Computed values

When BAlN₂ (112̄0) [P3m1, #156] (8.6 Å thick layer) is calculated with PBE+D4, the E_vac − E_VBM is 5.1 eV.